Calculated properties

r2SCAN predicts that GaSi4H3Se (P21/m) has a B_0 of 17 GPa.
r2SCAN gives Be2SiC2 (P42/nmc) a B_0 of 197 GPa.